pristine TiN(100) against an amorphous SiO2 surface carrying 4.1 OH groups per nm², initial uptake of tricarbonyl(trimethylenemethane)ruthenium after the inhibitor trimethoxy(propyl)silane (100 Pa; a full layer wherever it stays), partial pressure of the precursor: 10 Pa by transition-state theory on optB88-vdW//r2SCAN+rVV10 (no better than guessing on published processes) (remark: r2SCAN+rVV10 missed its lab check on sticking probabilities; first steps on ideal surfaces, not a film's selectivity; one patch of a glass that a learned potential made; the limits are for a further step that takes 1 s or no time; the reference surface relaxed to a lower form; the slab has a lower form; this approach missed its lab check on selectivity) → lower limit of log10 of the uptake rate on TiN(100) over that on SiO2 (150 °C) -13.6, lower limit of log10 of the uptake rate on TiN(100) over that on SiO2 (250 °C) 11.3, lower limit of log10 of the uptake rate on TiN(100) over that on SiO2 (350 °C) 7.6, upper limit of log10 of the uptake rate on TiN(100) over that on SiO2 (150 °C) -0.6, upper limit of log10 of the uptake rate on TiN(100) over that on SiO2 (250 °C) 15.5, upper limit of log10 of the uptake rate on TiN(100) over that on SiO2 (350 °C) 12.9